First-principles data

Crystal	Symmetry	Functional	Enthalpy of formation [eV atom⁻¹]
Sr6SeTe5	C2/m	r2SCAN	-2.09